DFT results

Formula & Space group & Case & Theory & Remark & Result \\
\hline
Ni(iPr-amd)2* → Ni(CH$_3$CH(CH$_2$)NC(CH$_3$)NCH(CH$_3$)CH$_3$)(iPr-amd)* + H* on the mixed Al/Ni-terminated NiAl(110) surface bearing 2.4 CH$_3$ per nm² & - & 1.64 nm² cell, iPr-amd: N,N'-diisopropylacetamidinate & RPBE//rev-vdW-DF2 & any barrier to entering the layer is left out; DFT didn't follow the whole path & TS energy vs. gas-phase reactant 2.31 eV \\
freestanding ZrO$_2$ membrane with (001) faces and 6 cation layers, derived from the polar oIII polymorph (Pca2_1) & - & polar axis c, 1×2 cell, with 2 × (OH⁻ added on the positive face and H⁺ added on the negative face), doped with 2 Lu for Zr and 1 O vacancy per 53 Å² cell, dopants in the middle layers & one-shot HSE06 on r2SCAN+rVV10 orbitals and geometries & not checked against measurements; the doped film is only metastable; sensitive to the arrangement of H; the k-mesh can miss a band edge; 4f levels left out & ionization energy (IE) of the surface toward which the polarization points 7.35 eV; ionization potential of the negatively polarized surface 7.82 eV; electron affinity (EA) on the face with positive polarisation charge 2.14 eV; electron affinity (negative polarization face) 2.61 eV; computed energy band gap (counting any surface states) 5.2 eV \\
O vacancy with added 2 F near the interface of SiO2 on the polar faces of 4H-SiC (model 3) & - & 0.8 Å into the amorphous SiO2 from interface 1, the Si face, (0001), of 4H-SiC against SiO2 & r2SCAN & one site in one model; shallow levels aren't counted & charge state stable throughout the bandgap of 4H-SiC 0.00 e \\
gas-phase dissociation TiPh(OMe)3 → TiPh(OMe)2 + OCH3 & - & - & r2SCAN-D4//ωB97X-D3(BJ) & not checked against measurements & BDE(0 K) 4.35 eV \\
diamond cubic elemental silicon & Fd$\bar{3}$m & C$_\text{Si}$–Cl$_\text{i}$, net spin 0 μB at charge +1 and 1 μB at charge 0 & r2SCAN + one-dimensional multiphonon theory with HSE06 coupling & from an extrapolated curve; near or past the s-wave limit, so it only shows fast capture; such values missed their lab check badly, and real capture can be far faster & direct non-radiative multiphonon capture cross-section for electrons at 300 K, defect initially in charge state +1 7.6e-13 cm² \\
4H-SiC(0001), with one OH on each top Si atom & - & reaction O-H* + Si2Cl6 → O-Si(SiCl3)Cl2* + HCl (first ligand exchange; SiCl3 = trichlorosilyl), 0.98 nm² cell & RPBE//r2SCAN+rVV10 & not checked against measurements; on the hexagonally stacked one of this polytype's two terraces & adsorption energy E$_{ads}$ of the reactant (negative = exothermic) 0.36 eV; final-state energy with the by-product desorbed, referenced to the isolated reactants 1.18 eV; overall reaction energy at the most favourable site found (isolated reactants → isolated products) 1.04 eV; pre-desorption reaction energy E$_{rxn}$ (vs. separated reactants) 1.40 eV; gaseous product desorption energy -0.22 eV \\
platinum dialuminide & Fm$\bar{3}$m & vacancy-assisted Be migration, on Al's site, paired with a vacancy of Al & RPBE on r2SCAN geometries & not checked against measurements & solute–vacancy binding enthalpy at 0 K (positive when the pair is bound) 0.01 eV \\
N on As's site with added H near the interface of Al2O3 on As-terminated In0.5Ga0.5As(001) & - & 3.8 Å into the In0.5Ga0.5As from interface 1, the upper As-terminated (001) face of In0.5Ga0.5As against Al2O3 & HSE06 & one site in one model & net magnetic moment (spin only) in charge state +1 0.00 μB \\